Simulation summary

Within DFT (r2SCAN), Gd₂GeO₅ [No. 62] (at T = 300 K) is found to have a lattice contribution to the thermal conductivity parallel to a of 5.5 W/m-K, a lattice contribution to the b-axis thermal conductivity of 8.8 W/m-K and a lattice thermal conductivity along the c axis of 4.9 W/m-K. Within r2SCAN+U, Ni₅(SeO₃)₄Br₂ [No. 2] (at T = 600 K) is found to have a phonon thermal conductivity (κph) of 1.3 W/m-K, a lattice thermal conductivity without isotope scattering of 1.3 W/m-K, a lattice thermal conductivity κL for 100 nm grains of 1.1 W/m-K, a lattice thermal diffusivity αL of 0.51 mm²/s, a ρc_v of 2.61 MJ/(m³ K) and a Cv-weighted anharmonic phonon linewidth as % of frequency of 5.9.